Simulation summary

the gas-phase reaction AlH2(nPr) → AlH3 + propene was studied in CCSD(T)//PBE0-D3(BJ) (remark: the same calculation in ωB97M-V missed its lab check), where its activation enthalpy at 298 K (one step) equals 109.3 kJ/mol.
the gas-phase reaction SnEt4 + H2O → SnEt3(OH) + C2H6 was studied in r2SCAN-D4//PBE0-D3(BJ) (remark: not checked against measurements; the barrier from the reactants' complex may be much higher), where its activation enthalpy at 298 K (one step, from separated reactants) equals 113.6 kJ/mol.
the gas-phase reaction WCl5 + Si(NH2)(OSiH3)3 → W(NH2)Cl4 + SiCl(OSiH3)3 (second reactant: a molecular model of an amino group on oxide; surface modeled: silicon oxynitride) was studied in PBE0-D3(BJ)//ωB97X-D3(BJ) (remark: not checked against measurements; strong spin-orbit coupling is left out), where its activation enthalpy at 298 K (from separated reactants, doublet path) equals -6.8 kJ/mol.
the gas-phase oxidative addition WCp2 + HCl → WHCp2Cl was studied in PBE0-D3(BJ)//ωB97X-D3(BJ) (remark: the same calculation in ωB97M-V missed its lab check on activation energies; strong spin-orbit coupling is left out), where its activation enthalpy at 298 K (from separated reactants, singlet path) equals 18.8 kJ/mol.